1. SnSi5 in P3m1: GFN1-xTB (tight binding) bulk modulus 76 GPa
2. Al2InGaO6 in R3, at 4 GPa: LAK (remark: doubtful: the cell isn't fully relaxed) hole mass (harmonic mean over directions) 1.948 m_e
3. MgCd3O4 in P3m1: DFT-LDA volume 14.7 Å³/atom
4. TiSiO4 in Cmmm: rigid-ion Morse (force field) (remark: without LO-TO splitting) highest zone-center phonon frequency 953 cm-1
5. K6CO in P-6m2: PBE+D3 (remark: doubtful: it includes the strain energy of another functional's geometry) formation energy 0.33 eV/atom
6. InBi2SbTe6 in R3m: PBE+D3(BJ) (remark: doubtful) density of states within about 0.2 eV of the Fermi level 0.060 states/eV per atom
7. TlAuO2 in R-3m: r2SCAN+rVV10 volume 14.3 Å³/atom
8. SnSiC2 in P-4m2: GW (G₀W₀@PBE) calculated smallest direct gap 2.668 eV
9. Sn8AgCo in C222: DFT (PBEsol) formation energy -0.07 eV/atom
10. ZrPbSr2O6 in Fm-3m: HSE06@PBE calculated smallest direct gap 4.473 eV
11. SiSn in Pmma, +1.5% biaxial strain in the (001) plane, other dimensions held: r2SCAN meta-GGA (remark: doubtful) density of states within about 0.2 eV of the Fermi level 0.035 states/eV per atom
12. NiPtCoMn in Imma: WC density of states within about 0.2 eV of the Fermi level 1.271 states/eV per atom, spin polarisation near the Fermi level 13.05 %, largest spin moment on one atom 2.910 μB